1. RhSeF (space group P3m1): r2SCAN+rVV10 in-plane electron effective mass m*_ab 1.1 m₀, m_e*[001] 1.3 m₀
2. KPt₃AlO₈ (space group Cm): r2SCAN meta-GGA effective electron mass at 5° to the c direction 2.7 m₀, electron m* (∥ b) 4.5 m₀, conduction-band effective mass 5° off the bc-plane normal 11 m₀
3. CsNO₃ (space group Pmmn): r2SCAN meta-GGA electron m* (∥ b) 2.1 m₀, m_e*[001] 4.2 m₀, electron effective mass along [100] 4.8 m₀
4. C₈H₁₂Br₄CuN₆ (space group P2₁/c): r2SCAN+rVV10 electron effective mass at 2° from the normal to the ab plane 18 m₀, electron m* (∥ b) 37 m₀
5. Ag(O₂)F (space group Cmcm): r2SCAN+rVV10 electron effective mass along [100] 3.9 m₀, m_e*[001] 5.0 m₀, electron m* (∥ b) 24 m₀
6. Ag2PbMnF8 (space group P2/m): r2SCAN+U effective electron mass at 10° to the c direction 6.9 m₀, electron m* (∥ b) 11 m₀, conduction-band effective mass 10° off the bc-plane normal 19 m₀
7. trigonal Ge₄Sb₂Te₇: r2SCAN+rVV10 in-plane electron effective mass m*_ab 0.16 m₀, m_e*[001] 0.69 m₀
8. CoPdPt₂O₆ (space group Cmmm): r2SCAN+U m_e*[001] 1.5 m₀, electron effective mass along [100] 2.6 m₀, electron m* (∥ b) 4.7 m₀
9. Li₂BeBr₄ (space group I4̄2m): r2SCAN+rVV10 in-plane electron effective mass m*_ab 0.39 m₀, m_e*[001] 0.41 m₀
10. RbZn₂(BO₃)Cl₂ (space group R32): r2SCAN meta-GGA in-plane electron effective mass m*_ab 0.50 m₀, m_e*[001] 0.53 m₀
11. C₁₈H₁₅Cl₆NO₅ (space group P1): r2SCAN+rVV10 effective mass m_n* for electrons 6° away from the a axis 2.9 m₀, m_e* at 25° from b 8.9 m₀, electron effective mass at 18° from the normal to the ab plane 21 m₀
12. In₂S₃ (space group Imm2): r2SCAN+rVV10 electron effective mass along [100] 0.20 m₀, m_e*[001] 0.22 m₀, electron m* (∥ b) 0.25 m₀